| Crystal | Space group | Case | Theory | Remark | Conduction-band effective mass [m₀] | expt. |
|---|---|---|---|---|---|---|
| Pb3O4 | P42/mbc | +2% biaxial strain in the (100) plane, other dimensions held | r2SCAN | - | 0.41 | - |
| C₅H₁₂Cl₂N₄OZn | No. 2 | 6 GPa | rVV10 | - | 2.11 | - |
| calcite-type iron(III) borate | - | +1% strain applied along the [0001] axis | PBEsol | doubtful | 1.72 | - |
| Al8P4As3Sb | P3m1 | - | PBEsol | doubtful: the gap is so narrow that the bands may be inverted | 0.38 | - |
| Be₂Mg₃Se₂Te₃ | No. 160 | (0001) in-plane biaxial strain of -2% | HSE06 | - | 0.23 | - |
| C6H12N2O4Sn | C2/c | - | r2SCAN+rVV10 | doubtful | 7.32 | - |
| LiAlSnPbO₆ | No. 146 | - | mBEEF | - | 0.33 | - |
| carborundum | No. 156 | (112̄0) in-plane biaxial strain of -2% | LDA | - | 0.35 | unstrained SiC (α, P63mc): electron mass = 0.6 m_e (averaged effective mass) |
| chalcopyrite silver indium disulfide | - | -0.5% strain applied along the [110] axis | HSE06 | - | 0.16 | - |
| Pb2HfTiO6 | Fm-3m | - | r2SCAN | doubtful | 0.85 | - |
| Sr5N2Se2 | C2/m | at 4 GPa | LDA | - | 0.23 | - |
| WMo₂S₂Se₄ | No. 8 | - | rev-vdW-DF2 | doubtful | 0.61 | - |
| KAcCl4 | Fd-3m | - | r2SCAN | - | 1.11 | - |
| AuCd₂AlTe₄ | No. 121 | - | PBEsol | - | 0.04 | - |
| ordered Rb₁.₅Na₀.₅S | No. 115 | - | r2SCAN | - | 0.35 | - |
| C₁₃H₁₇I₂N₅O₂Pt | No. 2 | - | rVV10 | - | 3.62 | - |